Computed values

## Ru$_{2}$TiAl [P4/mmm, tetragonal]
MACE-MPA-0 (machine-learned potential) results
E$_{mix}$ (ref. RuAl and RuTi, both Pm$\bar{3}$m): -41.30 meV/atom